Calculated properties

Calculations on TiTaO₄ (space group P4̄2₁m, tetragonal) (bands: r2scan, kelvin: 600) with r2SCAN+DMFT on the frontier bands at 600 K, paramagnetic yield a paramagnetic band gap from DMFT on the frontier bands of 1.5 eV and a persistent local magnetic moment (frontier-band DMFT) of 1 μB.